| Compound | Symmetry | Method | G_Hill [GPa] | Isotropic Young's modulus in the Voigt–Reuss–Hill (VRH) scheme [GPa] | Elastic tensor component C11 [GPa] | Elastic tensor component C12 [GPa] | Elastic tensor component C13 [GPa] | Elastic tensor component C33 [GPa] |
|---|---|---|---|---|---|---|---|---|
| In2GaPAs2 | I-4m2 | DFT (PBEsol) | 32.44 | 83.01 | 111.6 | 27.64 | 48.23 | 92.71 |